When the transition state of the gas-phase silylation Si(CH3)3(N(CH3)2) + Si2H6 → CH3Si(CH3)2SiH3 + SiH3N(CH3)2 (singlet path) is calculated with ωB97X-D3(BJ), the imag. freq. (abs. value) is 122 cm⁻¹ and the Hirshfeld fragment charge (first reactant) is 0.08 e.
We ran PBE0-D3(BJ)//ωB97X-D3(BJ) on the gas-phase dissociative electron attachment e⁻ + MoH(CO) → Mo(CO) + H⁻ (remark: not checked against measurements) and found that its Eth (thermochemical, 0 K) is 2.09 eV.
We ran RPBE//rev-vdW-DF2 on the elementary step Al(CH3)2ClF* + RuF4* → Ru(CH3)F4* + Al(CH3)ClF* on Al-terminated RuAl(100) (remark: the barrier may be too low, as DFT didn't follow the whole path) and found that its Ea relative to separately adsorbed reactants is 1.39 eV.
We ran r2SCAN ΔSCF on r2SCAN+rVV10 geometries on a surface Si atom (bonded to 3 N, and to O of the adsorbate; 0.3 Å below the adsorbate-free surface's top heavy atom) beside intact adsorbed acetylacetone (enol) on adsorbate-free β-Si3N4(0001) (coverage 0.67 per nm²) (remark: its lab check passed, but had no case like this; the surface is metastable, as it has a lower form; at best metastable, as a reacted form is lower) and found that its binding energy Eb of the silicon 2p3/2 level with respect to the vacuum level of the surface without adsorbates (calibrated to one measured line) is 107.94 eV, its XPS chemical shift of Si 2p3/2 from the substrate component is 1.13 eV, its Si 2p3/2 core-level shift excluding final-state screening, relative to the same line of the substrate is 1.01 eV and its core-hole screening contribution to the Si 2p3/2 BE shift relative to the substrate signal is 0.12 eV.
We ran r2SCAN+rVV10 on the reaction Si-C + NH3 → Si-NH2 + H-C of one molecule with one Si-C bond in amorphous SiOCN with 11% H (modelled as Si40O40N18C10H14) (at one 1.98 Å bond picked for a low transition state and for a low product, with the attacked Si bonded to 2 O, 1 N and 1 C, and the leaving C to 2 H and 2 Si at angles of 97°, 109° and 140° to the bond) (remark: this method missed its lab check on reaction energies; the glass is a bond-switching model) and found that its Gibbs free energy of reaction at 25 °C with each gas at 1 bar is -2.06 eV, its Gibbs free energy of reaction at 400 °C with each gas at 1 bar is -1.50 eV and its Gibbs free energy of reaction at 900 °C with each gas at 1 bar is -0.81 eV.
When the etch step (*Si)SiF3 + H2O(g) → *SiH + SiF3(OH)(g) (H2O breaking the last Si-Si back bond; once the site has reacted with 2 HF) on mono-H-terminated Si(111), one H per top-layer Si (1.15 nm² cell) is calculated with transition-state theory on RPBE//r2SCAN+rVV10 (remark: r2SCAN+rVV10 missed its lab check on barriers; a lower path may exist), the log10 of the reaction rate per free site (s⁻¹) from the gas at 1 Torr and 25 °C is -27.6, the log10 of the reaction rate per free site (s⁻¹) from the gas at 1 Torr and 250 °C is -14.7 and the log10 of the reaction rate per free site (s⁻¹) from the gas at 1 Torr and 600 °C is -7.8.
We ran r2SCAN+rVV10 on the band of the C-H stretch of CH3 bonded to N (the 3rd highest in wavenumber of 3 such; one mode per cell) at the reacting site after the step SiMe3(NMe2) → SiMe3* + NMe2* on pristine m-HfO2(-111) surface (1.3 nm² cell) (remark: such values missed their lab check in r2SCAN+rVV10; the product may have lower forms) and found that its band position (harmonic approximation) is 2784 cm⁻¹, its fundamental frequency in the Morse oscillator model is 2652 cm⁻¹ and its ω_harm (D in place of H) is 2027 cm⁻¹.
When the gas-phase reaction HfCp(NMe2)3 → HfCpH(NMe2)2 + MeN=CH2 is calculated with CCSD(T)//PBE0-D3(BJ) (remark: not checked against measurements), the ΔH‡ (298 K), one step is 188.1 kJ/mol.
When gaseous La(SH)2⁻ (anion of: bis(sulfanyl)lanthanum) is calculated with ωB97M-V//ωB97X-D3(BJ) (remark: a ground state's spin is unsure), the spin multiplicity of the ground state is 1.
When the reaction WHOCl3* + H* → WOCl3* + H2* on W(110) is calculated with optB88-vdW//rev-vdW-DF2 (remark: the same calculation in rev-vdW-DF2 missed its lab check; the barrier may be far too high, as the path may not begin at the reactant's lowest pose; only an estimate, as no saddle converged), the Ea relative to separately adsorbed reactants is 0.82 eV.
When 4H-SiC (P63mc) doped with 7.6×10²⁰ cm⁻³ Sn (1.56% of the C sublattice) (periodic array of neutral dopants, site beside 4 Si (hexagonal), at the undoped r2SCAN lattice, site symmetry 3m, no spin-orbit coupling) is calculated with LAK on r2SCAN geometries (remark: not checked against measurements; another form is close in energy, and other methods may prefer it), the folding-corrected conduction band slope dE/dk relative to the undoped band's, at the energy one electron per dopant would fill up to is 0.98, the fraction of spectral weight remaining in the unfolded conduction band at the one-electron-per-dopant filling level is 95 %, the site-projected CB weight on Sn (at the filling level for 1 electron/dopant) is 2.9 % and the site-projected conduction-band weight (replaced atom, before doping, at the level reached with one electron per dopant) is 0.3 %.
When SiF4 adsorbed on silanol-terminated α-quartz SiO2(0001), 9.7 geminal Si–OH nm⁻² (coverage 0.70 per nm², intact) is calculated with RPBE-D3//r2SCAN+rVV10 (remark: the same calculation in r2SCAN+rVV10 missed its lab check), the adsorption energy (negative if bound) is -0.21 eV.
When tetragonal (P42/nmc) Hf0.5Zr0.5O2:Y with Y at a cation-site fraction of 6.25% and compensating V_O at an O-site fraction of 1.56% (clamped to the polar phase's (111) plane at +1% biaxial strain, in its own lowest orientation, one quasi-random Hf15Zr15Y2O63 cell) is calculated with DFT (PBEsol) (remark: the same calculation in r2SCAN+rVV10 missed its lab check; the tetragonal cell is distorted, and is tetragonal only on average), the energy difference from the polar Pca2_1 film, E − E_film(Pca2_1) is 14.1 meV per formula unit.
When an O atom (in C5MoO5; bonded to C; 3.6 Å above the adsorbate-free surface's top heavy atom; one of 2 alike) of reacted Mo(CO)6 (split into C5MoO5 (on Mo and O) and CO (on Mo)) on Mo(110), with half a layer of O in threefold hollows (2×1) (coverage 0.89 per nm²) is calculated with PBEsol ΔSCF on r2SCAN+rVV10 geometries (remark: its lab check passed, but had no case like this; other products may be lower), the Fermi-referenced O 1s XPS binding energy calibrated to a single measured peak is 532.72 eV.
We ran hybrid DFT (HSE06) on O vacancy decorated with 2 H atoms near the amorphous Al2O3/amorphous InGaZnO4 interface (5.1 Å into the amorphous Al2O3 from interface 1) (remark: one site in one model; shallow levels aren't counted; the passivant doesn't stay bonded at the defect) and found that its equilibrium trap charge state with EF at Ev of a-InGaZnO4 is 4 e and its most stable charge state when EF lies at the CBM of a-InGaZnO4 is 2 e.
When the gas-phase oxidative addition IrCp(CO) + H2 → IrH2Cp(CO) is calculated with ωB97M-V//ωB97X-D3(BJ) (remark: this method missed its lab check on transition metals' reaction enthalpies; strong spin-orbit coupling is left out), the reaction enthalpy ΔHr (298 K) is -249.2 kJ/mol, the Gibbs free energy of reaction at 100 °C and 1 bar is -197.5 kJ/mol, the Gibbs free energy of reaction at 200 °C and 1 bar is -183.2 kJ/mol, the Gibbs free energy of reaction at 300 °C and 1 bar is -168.7 kJ/mol and the Gibbs free energy of reaction at 400 °C and 1 bar is -154.2 kJ/mol.
We ran DFT (r2SCAN) on substitutional Co on the Zr site (Co_Zr) in monoclinic zirconia (in its lowest form at each charge) (remark: the supercell may bias an open shell's anisotropy; not checked against measurements) and found that its lowest eigenvalue of the elastic dipole tensor in charge state -2, with the Fermi level at the VBM (positive for lattice expansion) is -2.9 eV, its P2 (principal elastic dipole components ordered P1 ≤ P2 ≤ P3, positive = expansive), q = -2, EF = E_VBM is -1.1 eV and its elastic dipole tensor, max. principal value (q = -2, EF at VBM, > 0 for expansion) is 6.7 eV.
When the reaction Al(CH3)3* + RuCl2(CO)3* → Al(CH3)3Cl* + RuCl(CO)3* on Ru(0001) is calculated with RPBE//rev-vdW-DF2 (remark: only an estimate, as no saddle converged; further bonds break past the saddle), the Ea relative to separately adsorbed reactants is 0.60 eV.
When the reaction Si-Si + NH3 → Si-NH2 + H-Si of one molecule with one Si-Si bond in a-Si:H with 10 at.% H (H12Si108 model) (mean over 3 typical bonds) is calculated with r2SCAN+rVV10 (remark: barely checked against measurements; a learned potential made the glass; some cells of the glass have a lower form; probably about 0.2 eV too low, to judge by coupled cluster on molecules; many such bonds gave no path; at some sites a higher saddle may lie on the way), the barrier height ΔE‡ relative to the infinitely separated molecule and glass is 3.61 eV.
We ran HISS on a gallium dangling bond back-bonded to three nitrogen atoms near the interface of Al2SiO5 with the (0001) surface of GaN (0.9 Å into the GaN from interface 1, the Ga face, (0001), of GaN against Al2SiO5, total charge 0, reaction: Ga• + H2 → Ga-H + H) (remark: one path at one site in one model; the released atom ends up bonded, not free; not checked against measurements) and found that its ETS − EIS is 0.61 eV.
When SiH2(NHtBu)2 adsorbed on bare anatase TiO2(101) (coverage 0.52 per nm², intact) is calculated with r2SCAN+rVV10 (remark: at best metastable, as a reacted form is lower in r2SCAN+rVV10), the energy cost of deforming the surface to its adsorbed geometry is 0.53 eV, the ΔE_def of the adsorbate is 1.06 eV, the interaction energy (E_int) of the distorted fragments, adsorbate and surface is -3.10 eV and the nonlocal correlation contribution to the adsorption energy (dispersion) is -0.77 eV.
When O2 adsorbate on a free graphene layer (coverage 0.77 per nm², intact) is calculated with r2SCAN+rVV10 (remark: not checked against measurements), the adsorption energy (negative if bound) is -0.12 eV.
When the reaction Si-O + HF → Si-F + H-O of one molecule with one Si-O bond in amorphous Hf2Si2O5N2 (at one 1.6 Å bond picked for a low transition state, with the attacked Si bonded to 3 O and 1 N, and the leaving O to 1 Si and 1 Hf at an angle of 137° to the bond) is calculated with r2SCAN+rVV10 (remark: barely checked against measurements; a learned potential made the glass; other bonds change too; probably about 0.2 eV too low, to judge by coupled cluster on molecules; the search is unsure in glasses with a metal; the highest of 2 saddles; includes the molecule's move from another atom, where it may react more easily; the attacked bond doesn't fully break), the transition-state energy above the molecule's lowest state beside the bond is 0.06 eV.
We ran HISS on interstitial O in amorphous In-Ga-Zn-O with an In:Ga:Zn atomic ratio of 1:1:2 (at a site where it rests at charge 0 as a peroxide ion, with O bonded to Ga at 1.97 Å, Ga at 2.05 Å, and O bonded to Ga at 1.92 Å, Zn at 1.95 Å) (remark: a learned potential made the glass; not checked against measurements, and a related check on crystals missed; a single hole may be bound too weakly; one site in one model; includes a lasting rearrangement of the glass) and found that its E_CBM - E(0/-1) is 0.56 eV, its E_CBM - E(-1/-2) is 1.55 eV, its E(0/-1) - E_VBM is 2.87 eV and its E(-1/-2) - E_VBM is 1.88 eV.